crystal & symmetry & case & theory & remark & result & observed \\
\hline
Bi$_6$HfO$_8$(PO$_4$)$_2$ & #5 & substitutional Nb impurity at the Hf site ($\mathrm{Nb_{Hf}}$), in the growth regime where the defect forms most readily & r²SCAN with HSE06 band edges & further charges may be stable & defect formation energy of the +1 charge state for E$_F$ at the valence band edge -2.53 eV; defect formation energy of the 0 charge state for E$_F$ at the valence band edge 0.95 eV; defect formation energy of the -1 charge state for E$_F$ at the valence band edge 4.97 eV; defect formation energy of the -2 charge state for E$_F$ at the valence band edge 9.03 eV; defect formation energy of the -3 charge state for E$_F$ at the valence band edge 12.94 eV & - \\
hafnium tungsten oxide (HfW$_2$O$_8$) & #198 & substitutional Al impurity at the Hf site ($\mathrm{Al_{Hf}}$), in the growth regime where the defect forms most readily & r²SCAN with HSE06 band edges & further charges may be stable & defect formation energy of the 0 charge state for E$_F$ at the valence band edge 1.99 eV; defect formation energy of the -1 charge state for E$_F$ at the valence band edge 3.77 eV & - \\
Fe5Sn & C2/m & - & r²SCAN + spin-orbit coupling & - & magnetocrystalline anisotropy energy per unit volume 0.55 MJ/m³; magnetic anisotropy ΔE 0.054 meV per magnetic atom; anisotropy field B$_a$ 0.72 T; magnetic hardness parameter 0.43; upper bound on (BH)_max 689 kJ/m³ & - \\
SrTiTaIr2 & I-4m2 & 193Ir Mössbauer spectrum & r²SCAN & - & iridium quadrupole splitting Δ -4.06 mm/s; main component V$_{zz}$ of the EFG tensor at Ir -26.1 ×10²¹ V/m²; EFG asymmetry parameter η at the Ir site 0.25 & - \\
GeSb$_2$Te$_4$(0001)/cubic LaAlO$_3$(110) & - & - & r²SCAN+rVV10 with HSE06 band edges & this method missed its lab check & band offset CBM(film) − CBM(substrate) -2.13 eV & - \\
Hf-Rh-Pt-Cu compound HfRhPtCu & #47 & - & r²SCAN & - & main component V$_{zz}$ of the EFG tensor at Hf -5.28 ×10²¹ V/m²; EFG asymmetry parameter η at the Hf site 0.90; Hf quadrupolar coupling constant C$_Q$ (absolute value) 430 MHz; highest zero-field quadrupole resonance frequency of the Hf nuclei 84.2 MHz & - \\
Ag$_2$PbGeS$_4$ & #40 & - & r²SCAN + spin-orbit coupling & The undoped crystal's own electrons and holes change the coefficient by 10 μV/K or more up to 10¹⁸ per cm³ at 900 K, and the second set's often at heavier doping and lower temperature too. Those values hang on the gap, and on giving electrons and holes the same relaxation time. r2SCAN usually makes a gap too narrow & Seebeck coefficient at zero doping and 600 K with 1/τ(E) ∝ DOS(E) 27 uV/K & - \\
barium calcium copper fluoride (Ba$_2$CaCu$_3$F$_{14}$) & #15 & - & r²SCAN shifted to the HSE06 gap & - & α at 589 nm (direct transitions only) 62 per μm & - \\
sodium mercury cadmium fluoride (Na$_2$HgCdF$_6$) & #14 & - & r²SCAN & - & main component V$_{zz}$ of the EFG tensor at Hg 15.9 ×10²¹ V/m²; EFG asymmetry parameter η at the Hg site 0.85 & - \\
CdSnAs$_2$(110)/PdP$_2$O$_6$(010) & - & - & r²SCAN+rVV10 with HSE06 band edges & - & band offset VBM(film) − VBM(substrate) 1.82 eV; band offset CBM(film) − CBM(substrate) -1.95 eV & - \\
V-Pd-Cu compound VPd$_9$Cu$_2$ & #123 & - & r²SCAN + spin-orbit coupling & - & μ$_{orb}$ of V (spins ∥ c) 0.015 Bohr magnetons; m$_L$(V) with spins along the a direction 0.025 Bohr magnetons & - \\
cesium gold neptunium telluride (CsAuNpTe$_3$) & #63 & - & r²SCAN+rVV10 & - & Au quadrupolar coupling constant C$_Q$ (absolute value) 70.9 MHz; highest zero-field quadrupole resonance frequency of the Au nuclei 35.7 MHz & - \\
Sn(100) on LiCl(110) (rock salt structure) & - & - & r²SCAN+rVV10 & - & interface spacing 3.16 Å & - \\
C$_{38}$H$_{24}$Co$_2$N$_6$O$_{10}$ & #2 & - & r²SCAN+rVV10 shifted to the HSE06 gap & - & direct absorption edge (α = 10 μm⁻¹) 4.38 eV & - \\
Ba2Mg2As3 & C2/m & holes & r²SCAN + spin-orbit coupling & The undoped crystal's own electrons and holes change the coefficient by 10 μV/K or more up to 10¹⁸ per cm³ at 600 K and up to 10¹⁹ at 900 K, and the second set's often at heavier doping and lower temperature too. Those values hang on the gap, and on giving electrons and holes the same relaxation time. r2SCAN usually makes a gap too narrow & Seebeck coefficient at 300 K and a carrier concentration of 1e+21 cm⁻³ 2 uV/K & - \\
cesium mercury chromium bromide (Cs$_2$Hg$_2$CrBr$_4$) & #139 & - & r²SCAN+rVV10 & - & main component V$_{zz}$ of the EFG tensor at Hg -12.6 ×10²¹ V/m²; EFG asymmetry parameter η at the Hg site 0.00 & - \\
CaCoRu2B2 & Cmmm & - & r²SCAN & - & main component V$_{zz}$ of the EFG tensor at Ca 5.06 ×10²¹ V/m²; EFG asymmetry parameter η at the Ca site 0.92; Ca quadrupolar coupling constant C$_Q$ (absolute value) 4.99 MHz; highest zero-field quadrupole resonance frequency of the Ca nuclei 0.973 MHz; main component V$_{zz}$ of the EFG tensor at Co -11.6 ×10²¹ V/m²; EFG asymmetry parameter η at the Co site 0.41 & - \\
C$_{10}$H$_{16}$N$_4$O$_8$P$_2$ & #2 & - & r²SCAN+rVV10 shifted to the HSE06 gap & - & Abbe number 6.7 & - \\
ScAuGe & P-6m2 & 197Au Mössbauer spectrum & r²SCAN & - & gold quadrupole splitting Δ 0.05 mm/s; main component V$_{zz}$ of the EFG tensor at Au 0.42 ×10²¹ V/m²; EFG asymmetry parameter η at the Au site 0.00 & - \\
cinnabar (HgS) & #154 & missing S atom ($\mathrm{v_{S}}$) & r²SCAN+rVV10 with HSE06 band edges & further charges may be stable & charge-state transition level (0/2+) referenced to the VBM 0.63 eV; charge-state transition level (0/2+) under the CBM 1.58 eV & - \\
Ag2CdGeTe2Se2 & Fmm2 & - & r²SCAN+rVV10 & - & rms displacement of Ag along the a axis at 298 K 0.238 Å; b-axis RMS displacement of Ag at 298 K 0.203 Å; root-mean-square displacement of silver along the c axis at 298 K 0.216 Å; rms displacement of Cd along the a axis at 298 K 0.167 Å; b-axis RMS displacement of Cd at 298 K 0.158 Å; root-mean-square displacement of cadmium along the c axis at 298 K 0.182 Å & - \\
yttrium scandium nitride (YSc$_2$N$_3$) & #164 & substitutional O impurity at the N site ($\mathrm{O_{N}}$), Wyckoff position 2d (1/3, 2/3, 0.82), most favorable growth conditions for the defect & r²SCAN with HSE06 band edges & further charges may be stable; Its formation energy is below zero at every Fermi level, so either the crystal takes up this defect in bulk, or a competing phase that would limit it isn't listed & defect formation energy of the 0 charge state for E$_F$ at the valence band edge -0.47 eV & - \\
sodium neptunium nitride (Na$_2$NpN$_3$) & #12 & - & r²SCAN & - & E$_{hull}$ 50 meV/atom & - \\
SC16 GaAs & #205 & - & HSE06 + spin-orbit coupling & - & Seebeck coefficient at zero doping and 300 K with 1/τ(E) ∝ DOS(E) -37 uV/K; Seebeck coefficient at zero doping and 900 K with 1/τ(E) ∝ DOS(E) -26 uV/K & - \\
ceria (CeO$_2$) & - & using the r²SCAN-relaxed structure & G0W0 from PBE & - & calculated band gap 3.4 eV & band gap = 3.2 eV (bulk) \\
a-In$_{19}$Te$_{81}$ & - & - & r²SCAN & - & static k value 29.492 & - \\
barium telluride (BaTe$_2$) & #12 & - & r²SCAN+rVV10 & - & E$_{hull}$ 67 meV/atom & - \\
rubidium copper uranium sulfide (RbCuUS$_3$) & #63 & - & r²SCAN & - & Cu quadrupolar coupling constant C$_Q$ (absolute value) 3.54 MHz; highest zero-field quadrupole resonance frequency of the Cu nuclei 1.84 MHz & - \\
silver cadmium indium sulfide (AgCd$_2$InS$_4$) & #121 & - & r²SCAN+rVV10 and r²SCAN & - & hole polaron effective mass 0.84 mₑ & - \\
yttrium platinum gallium silicide (Y$_3$PtGa$_3$Si$_2$) & #189 & - & r²SCAN & - & EFG asymmetry parameter η at the Y site 0.16; main component V$_{zz}$ of the EFG tensor at Pt 1.87 ×10²¹ V/m²; EFG asymmetry parameter η at the Pt site 0.00 & - \\
La$_2$RhIrB$_2$N$_2$ & #115 & - & r²SCAN & - & main component V$_{zz}$ of the EFG tensor at Ir 55.5 ×10²¹ V/m²; EFG asymmetry parameter η at the Ir site 0.00; Ir quadrupolar coupling constant C$_Q$ (absolute value) 1096 MHz; highest zero-field quadrupole resonance frequency of the Ir nuclei 548 MHz; main component V$_{zz}$ of the EFG tensor at B -1.37 ×10²¹ V/m² & - \\
AsP$_5$ & #8 & substitutional Se impurity at the P site ($\mathrm{Se_{P}}$), site at 0.26 0 0.14, multiplicity 2, Wyckoff letter a & HSE06 & - & charge-state transition level (0/+) referenced to the VBM 0.25 eV; charge-state transition level (0/+) under the CBM 0.52 eV; charge-state transition level (-/0) referenced to the VBM 0.47 eV; charge-state transition level (-/0) under the CBM 0.30 eV & - \\